crystal, symmetry, system, theory, mean atomic volume [Å^3/atom]
Cs2Ge2Cl3Br3, Cm, at 0.5 GPa, PBEsol, 31.0
intermetallic PtCuSn2, "Pnnm, #58", -, PET-OMAD-S (machine-learned potential), 19.2